Calculated properties

At the r2SCAN level, CuGa$_{2}$LaPt$_{2}$ (Cmmm) shows a ratio of absorption cross-section to particle volume for a small sphere suspended in water at wavelengths of 400 to 700 nm of 23 μm²/μm³ and a ratio of absorption cross-section to particle volume for a small sphere suspended in water at wavelengths of 700 to 1350 nm of 6.0 μm²/μm³.

At the r2SCAN level, NiInSn3 (C2/m) shows a ratio of absorption cross-section to particle volume for a small sphere suspended in water at wavelengths of 400 to 700 nm of 8.2 μm²/μm³ and a ratio of absorption cross-section to particle volume for a small sphere suspended in water at wavelengths of 700 to 1350 nm of 2.0 μm²/μm³.

At the r2SCAN level, AgSn$_{3}$Y$_{2}$ (Fmmm) shows a ratio of absorption cross-section to particle volume for a small sphere suspended in water at wavelengths of 400 to 700 nm of 14 μm²/μm³ and a ratio of absorption cross-section to particle volume for a small sphere suspended in water at wavelengths of 700 to 1350 nm of 4.1 μm²/μm³.

At the r2SCAN+rVV10 level, NiS$_{2}$Se$_{4}$V$_{2}$ (C2/m) shows a ratio of absorption cross-section to particle volume for a small sphere suspended in water at wavelengths of 400 to 700 nm of 11 μm²/μm³ and a ratio of absorption cross-section to particle volume for a small sphere suspended in water at wavelengths of 700 to 1350 nm of 4.0 μm²/μm³.

According to r2SCAN, CaPt$_{2}$Si$_{4}$ (Pnma) has a ratio of absorption cross-section to particle volume for a small sphere suspended in water at wavelengths of 400 to 700 nm of 9.9 μm²/μm³ and a ratio of absorption cross-section to particle volume for a small sphere suspended in water at wavelengths of 700 to 1350 nm of 4.3 μm²/μm³.

At the r2SCAN level, body-centered tetragonal indium shows a ratio of absorption cross-section to particle volume for a small sphere suspended in water at wavelengths of 400 to 700 nm of 3.7 μm²/μm³ and a ratio of absorption cross-section to particle volume for a small sphere suspended in water at wavelengths of 700 to 1350 nm of 1.2 μm²/μm³.

According to r2SCAN, InPdZr (P6$_{3}$/mmc) has a ratio of absorption cross-section to particle volume for a small sphere suspended in water at wavelengths of 400 to 700 nm of 15 μm²/μm³ and a ratio of absorption cross-section to particle volume for a small sphere suspended in water at wavelengths of 700 to 1350 nm of 4.3 μm²/μm³.

According to r2SCAN+rVV10, AsLa$_{4}$PtS$_{2}$ (P2/m) has a ratio of absorption cross-section to particle volume for a small sphere suspended in water at wavelengths of 400 to 700 nm of 11 μm²/μm³ and a ratio of absorption cross-section to particle volume for a small sphere suspended in water at wavelengths of 700 to 1350 nm of 14 μm²/μm³.

According to r2SCAN, Au$_{2}$HfSc (P4/mmm) has a ratio of absorption cross-section to particle volume for a small sphere suspended in water at wavelengths of 400 to 700 nm of 25 μm²/μm³ and a ratio of absorption cross-section to particle volume for a small sphere suspended in water at wavelengths of 700 to 1350 nm of 8.6 μm²/μm³.

At the r2SCAN level, Ag$_{3}$Mg$_{4}$Pt$_{2}$ (C2/m) shows a ratio of absorption cross-section to particle volume for a small sphere suspended in water at wavelengths of 400 to 700 nm of 28 μm²/μm³ and a ratio of absorption cross-section to particle volume for a small sphere suspended in water at wavelengths of 700 to 1350 nm of 1.9 μm²/μm³.

According to r2SCAN, Ba2Ag3Sn6 (P-62m) has a ratio of absorption cross-section to particle volume for a small sphere suspended in water at wavelengths of 400 to 700 nm of 13 μm²/μm³ and a ratio of absorption cross-section to particle volume for a small sphere suspended in water at wavelengths of 700 to 1350 nm of 4.4 μm²/μm³.

At the r2SCAN level, GeMg$_{4}$Rh$_{2}$Si (P$\bar{6}$m2) shows a ratio of absorption cross-section to particle volume for a small sphere suspended in water at wavelengths of 400 to 700 nm of 22 μm²/μm³ and a ratio of absorption cross-section to particle volume for a small sphere suspended in water at wavelengths of 700 to 1350 nm of 4.2 μm²/μm³.

At the r2SCAN level, PScY (I4/mmm) shows a ratio of absorption cross-section to particle volume for a small sphere suspended in water at wavelengths of 400 to 700 nm of 15 μm²/μm³ and a ratio of absorption cross-section to particle volume for a small sphere suspended in water at wavelengths of 700 to 1350 nm of 8.5 μm²/μm³.

According to r2SCAN, AuCCoLa$_{2}$ (P4/mmm) has a ratio of absorption cross-section to particle volume for a small sphere suspended in water at wavelengths of 400 to 700 nm of 24 μm²/μm³ and a ratio of absorption cross-section to particle volume for a small sphere suspended in water at wavelengths of 700 to 1350 nm of 7.1 μm²/μm³.

According to r2SCAN, NO$_{2}$Ti$_{6}$ (Pnnm) has a ratio of absorption cross-section to particle volume for a small sphere suspended in water at wavelengths of 400 to 700 nm of 13 μm²/μm³ and a ratio of absorption cross-section to particle volume for a small sphere suspended in water at wavelengths of 700 to 1350 nm of 4.7 μm²/μm³.

At the r2SCAN level, Ag6GaAl (R-3) shows a ratio of absorption cross-section to particle volume for a small sphere suspended in water at wavelengths of 400 to 700 nm of 17 μm²/μm³ and a ratio of absorption cross-section to particle volume for a small sphere suspended in water at wavelengths of 700 to 1350 nm of 2.9 μm²/μm³.